First-principles data

SOGGA run on Pb5Sn2S7(001) surface in P-1, 9.2 Å film finished: calculated band-gap energy = 0.59 eV
SevenNet-0 (machine-learned potential) run on Ca3Pt4Si2 in C2/m finished: formation energy per atom = -0.97 eV atom⁻¹
r2SCAN run on BaMnP(100) surface in P4/nmm, 9.4 Å film finished: mean density of states in a window of roughly ±0.2 eV centred on EF = 0.512 states/eV per atom, spin polarisation in the vicinity of the Fermi level = -9.51 %, largest atomic spin magnetic moment = 2.847 μ_B
PBEsol run on Pd8Si2P in C2/m, (110) surface, 11.6 Å film finished: calculated band-gap energy = 0.00 eV
PBEsol run on PtS in P4_2/m, Ta atom occupying a Pt lattice site (Ta_Pt) (site 1 of 3), 1 in 16 finished: substitution energy E_sub = 0.61 eV
GW (G0W0@r2SCAN) run on Ga2SiO5 in Cmcm, Ni substituting for Ga, 12.5% Ni finished: calculated maximum bandgap in the neighbourhood of the Fermi energy = 3.304 eV, calculated E_gap (HOMO-LUMO) = 3.304 eV
r2SCAN+D3(BJ) run on TiSi2C3 in Cm, Bi atom occupying a Si lattice site (Bi_Si) (site 1 of 4), 1 in 16 finished: net spin magnetic moment per cell = 1 μ_B, largest atomic spin magnetic moment = 0.111 μ_B
HSE06 run on Y2Pd2Au in P4/mbm (remark: doubtful) finished: mean density of states in a window of roughly ±0.2 eV centred on EF = 0.371 states/eV per atom